Simulation summary

We ran LDA on the scandium aluminum indium nitride Sc3AlIn2N6 (space group C2/m, monoclinic) and found that its average nearest-neighbor distance around In (CN = 6) is 2.276 Å and its average nearest-neighbor distance around Al (CN = 6) is 2.143 Å.
We ran PBEsol on a neutral vacant Nb site in tantalum niobium carbide Ta2NbC3 (space group P-3m1, trigonal) (24-atom simulation cell) and found that its D(E) averaged from about 0.4 eV below to about 0.4 eV above E_F is 0.283 states/eV per atom.